Simulation summary

formula, symmetry, method, remark, Pugh ratio (K/G), longitudinal wave velocity [km/s], transverse sound velocity [km/s], average speed of sound [km/s], ΘD [K], amorphous limit of the lattice thermal conductivity [W m⁻¹ K⁻¹]
Y2SnSe4, No. 12, r²SCAN+rVV10, -, 2.04, 3.91, 2.13, 2.38, 230, 0.48
AgZnAlF6, No. 163, DFT (r2SCAN), -, 3.28, 4.39, 2.04, 2.30, 291, 0.85
Ca2Au3Ga, Pmm2, DFT (r2SCAN), "metallic, and in good metals electrons carry most of the heat", 3.11, 3.14, 1.49, 1.67, 177, 0.43
ScMg3Pd4, No. 123, DFT (r2SCAN), "metallic, and in good metals electrons carry most of the heat", 3.06, 4.71, 2.25, 2.53, 297, 0.80
Sc4HfRu5, No. 123, DFT (r2SCAN), "metallic, and in good metals electrons carry most of the heat", 2.37, 5.39, 2.80, 3.13, 367, 0.95
Mn3CoPt12, No. 123, DFT (r2SCAN), "metallic, and in good metals electrons carry most of the heat", 2.55, 4.44, 2.25, 2.52, 306, 0.82
Zr2AsSe2, No. 166, r²SCAN+rVV10, "metallic, and in good metals electrons carry most of the heat", 1.64, 3.85, 2.23, 2.48, 258, 0.57
MgHfO3, R-3, DFT (r2SCAN), -, 1.95, 6.10, 3.37, 3.75, 495, 1.4
RhPd9Cu2, P4/mmm, DFT (r2SCAN), "metallic, and in good metals electrons carry most of the heat", 3.02, 4.79, 2.30, 2.58, 316, 0.88
ScTi2Se4, No. 12, DFT (r2SCAN), -, 1.61, 4.92, 2.87, 3.18, 341, 0.77
Nb2PdAu, No. 123, DFT (r2SCAN), "metallic, and in good metals electrons carry most of the heat", 2.48, 5.02, 2.57, 2.88, 336, 0.87
Mn2Co4GaSn, No. 166, DFT (r2SCAN), "metallic, and in good metals electrons carry most of the heat", 1.85, 5.79, 3.25, 3.62, 466, 1.3